formula & space group & case & functional & electron affinity [eV] \\
\hline
GaTaO4 & I41/amd & (110) surface, 4.5 Å film & HSE06@PBE & 5.03 \\